Task: estimate the LDA result for Fe3Mo3Ge2 (space group R32).
Answer: net magnetization 0.38 μB/atom

Q: What does sX-LDA give for Cu6SiO8 (space group F-43m)?
A: The net magnetization is 0.40 μB/atom.

Task: estimate the r2SCAN result for NiCo3 (space group Pm-3m) (keeping the MoCo3 lattice).
Answer: net magnetization 1.59 μB/atom

Q: What does r2SCAN give for VRuPt2 (space group P4/mmm) (remark: doubtful)?
A: The net magnetization is 0.09 μB/atom.

Q: What does MS1 give for Sr2MnO2Cl2 (space group I4/mmm) (uniaxial [001] strain of +1.6%)?
A: The net magnetization is 0.71 μB/atom.

Q: What does B1WC give for RbCeS2 (space group R-3m) (+2.4% uniaxial strain along [1-100])?
A: The net magnetization is 0.25 μB/atom.

Task: estimate the PBEsol result for CuNb2O6 (space group P-1) (remark: not the ground state).
Answer: net magnetization 0.11 μB/atom

Q: What does optB88-vdW give for CrPt5 (space group P-62m) (remark: not the ground state)?
A: The net magnetization is 0.43 μB/atom.

Q: What does WC give for ErSF (space group P4/nmm) (remark: not the ground state)?
A: The net magnetization is 0.99 μB/atom.

Q: What does AM05 give for ordered Hf0.5Zr0.5Mn2 (space group F-43m) (+1% strain along [110], no Poisson relaxation)?
A: The net magnetization is 0.47 μB/atom.

Q: What does PBEsol give for NiZrF6 (space group R-3m) (keeping the PdZrF6 lattice)?
A: The net magnetization is 0.25 μB/atom.

Task: estimate the TASK result for CeAu2Al (space group Fm-3m) (keeping the CeAu2In lattice).
Answer: net magnetization 0.22 μB/atom

Task: estimate the r2SCAN+rVV10 result for MnNi7 (space group Fm-3m) (-0.75% (001) biaxial strain).
Answer: net magnetization 1.05 μB/atom

Task: estimate the mBEEF result for Heusler FeCo2Ga (+0.8% (001) biaxial strain).
Answer: net magnetization 1.26 μB/atom
When unstrained FeCo2Ga (Fm-3m) is measured, the saturation moment per atom is 1.3 μB (low temperature compared to Tc, SQUID magnetometry).

Task: estimate the LDA+U+SOC result for Sc2TiGaO (space group P4/mmm).
Answer: net magnetization 0.17 μB/atom

Q: What does r2SCAN-L give for Cu2NiPt (space group P4/mmm) (keeping the Cu2NiCo lattice)?
A: The net magnetization is 0.00 μB/atom.